MnAl6Si2 (P-62m); DFT (r2SCAN); stiffness matrix element C11: 184 GPa; stiffness matrix element C12: 71.2 GPa; stiffness matrix element C13: 57.4 GPa; stiffness matrix element C33: 115 GPa; stiffness matrix element C44: 53.8 GPa
VGa2Al8 (C2/m); DFT (r2SCAN); aluminum 3p occupation number per atom: 2.1; EF-referenced center of mass of the occupied Al 3p partial DOS: -4.37 eV
Eu2ZnGa (Fm-3m); DFT (r2SCAN); volume-normalised absorption cross-section of a small spherical particle in water over 400–700 nm: 16 μm²/μm³; volume-normalised absorption cross-section of a small spherical particle in water over 700–1350 nm: 6.8 μm²/μm³
Rh2Pt9Au (P4/mmm); DFT (r2SCAN); N(EF): 1.15 per eV per atom